Calculated properties

| Crystal | System | Theory | Remark | Result |
|---|---|---|---|---|
| formation of Pt(C2H5)I(PF3)3 from Pt(PF3)3 and CH3CH2I by gas-phase oxidative addition | - | ωB97M-V//ωB97X-D3(BJ) | this method missed its lab check on activation energies; backside and radical paths weren't searched | enthalpy of activation at 298 K (singlet pathway, from separated reactants) 105.9 kJ mol⁻¹ |
| gas-phase protolysis MoCp2Cl2 + HI → MoCp2ClI + HCl | - | PBE0-D3(BJ)//ωB97X-D3(BJ) | the same calculation in ωB97M-V missed its lab check on activation energies; spin-contaminated | enthalpy of activation at 298 K (singlet pathway, from separated reactants) 54.7 kJ mol⁻¹ |
| gas-phase reaction TaCl3I2 + HI → TaCl2I3 + HCl | - | CCSD(T)//ωB97X-D3(BJ) | the same calculation in ωB97M-V missed its lab check on activation energies; its basis overbinds saddles with such heavy atoms, so the barrier is probably too low | enthalpy of activation at 298 K (singlet pathway, from separated reactants) 20.7 kJ mol⁻¹ |
| formation of RhH(NH2)2(CO)3 from RhH(CO)3 and N2H4 by gas-phase oxidative addition | - | CCSD(T)//ωB97X-D3(BJ) | the same calculation in ωB97M-V missed its lab check on activation energies; spin-contaminated; its basis overbinds saddles with such heavy atoms, so the barrier is probably too low | enthalpy of activation at 298 K (singlet pathway, from separated reactants) 187.3 kJ mol⁻¹ |
| metathesis reaction Ga(CH3)3 + BBr3 → Ga(CH3)2Br + BBr2CH3 in the gas phase | - | r2SCAN-D4//ωB97X-D3(BJ) | not checked against measurements | enthalpy of activation at 298 K (singlet pathway, from separated reactants) 15.0 kJ mol⁻¹ |
| gas-phase oxidative addition Ru(Me-amd)2(CO) + CH3OH → RuH(Me-amd)2(CH3O)(CO) | Me-amd: N,N'-dimethylacetamidinate | PBE0-D3(BJ)//ωB97X-D3(BJ) | the same calculation in ωB97M-V missed its lab check on activation energies; part of the path wasn't followed, so the barrier may be higher | enthalpy of activation at 298 K (singlet pathway, from separated reactants) 71.1 kJ mol⁻¹ |
| the gas-phase oxidative addition IrCl3 + N2H4 → Ir(NH2)2Cl3 | - | PBE0-D3(BJ)//ωB97X-D3(BJ) | the same calculation in ωB97M-V missed its lab check on activation energies; strong spin-orbit coupling is left out | transition-state enthalpy relative to the separated reactants at 298 K for the triplet pathway -44.5 kJ mol⁻¹ |
| metathesis reaction WH2(CH3)4 + SiH4 → WH3(CH3)3 + SiH3CH3 in the gas phase | - | PBE0-D3(BJ)//ωB97X-D3(BJ) | not checked against measurements; part of the path wasn't followed, so the barrier may be higher | enthalpy of activation at 298 K (singlet pathway, from separated reactants) 31.1 kJ mol⁻¹ |
| gas-phase reaction SiHF(CH3)2 + HF → SiHF2CH3 + CH4 | - | PW6B95-D3(BJ)//ωB97X-D3(BJ) | the same calculation in ωB97M-V missed its lab check on activation energies | enthalpy of activation at 298 K (singlet pathway, from separated reactants) 117.6 kJ mol⁻¹ |
| gas-phase protolysis Ru(dmpd)2 + CH3OH → Ru(CH3O)(dmpd) + Hdmpd | Hdmpd: 2,4-dimethyl-1,3-pentadiene, dmpd: 2,4-dimethylpentadienyl | PW6B95-D3(BJ)//ωB97X-D3(BJ) | the same calculation in ωB97M-V missed its lab check on activation energies; the saddle lies below the separated products | enthalpy of activation at 298 K (singlet pathway, from separated reactants) 68.7 kJ mol⁻¹ |
| abstraction reaction Si(CH3)4 + Cl → Si(CH2)(CH3)3 + HCl in the gas phase | - | ωB97M-V//ωB97X-D3(BJ) | this method missed its lab check on activation energies; the saddle lies below the separated products | enthalpy of activation at 298 K (doublet pathway, from separated reactants) -14.4 kJ mol⁻¹ |
| the gas-phase abstraction Sc(Me-amd)Cp2 + OH → Sc(CH3NC(CH2)NCH3)Cp2 + H2O | Me-amd: N,N'-dimethylacetamidinate | ωB97M-V//ωB97X-D3(BJ) | this method missed its lab check on activation energies | enthalpy of activation at 298 K (doublet pathway, from separated reactants) -1.6 kJ mol⁻¹ |